Compound & System & Functional & Remark & E(TS) − E(adsorbed reactants) [eV] & Transition-state energy relative to the separated reactants [eV] & Overall barrier height including desorption, max(E$_{j}$ − E$_{i}$) over all states i and later states j [eV] \\
\hline
α-cristobalite SiO2(101) with 4.9 single silanols per nm² & reaction O-AlCl2* + N2H4 → O-AlCl(NHNH2)* + HCl (co-reactant's ligand exchange; following O-H* + AlCl3 → O-AlCl2* + HCl; the grafted Al is bonded to one O and one OH of the surface), 1.63 nm² cell & r2SCAN+rVV10 & this method missed its lab check on barriers; the products lie above the transition state; the saddle covers only part of the step & 1.37 & 0.12 & 1.88 \\